Calculated properties

| Crystal | Symmetry | System | Theory | Average nearest-neighbor outward relaxation at the defect site [angstrom] | Displacement d_max of the most displaced host atom [angstrom] |
|---|---|---|---|---|---|
| MnB₂GeO₆ | R3̄ | neutral missing manganese atom (v(Mn)), supercell of 40 atoms | r²SCAN | 0.100 | 0.184 |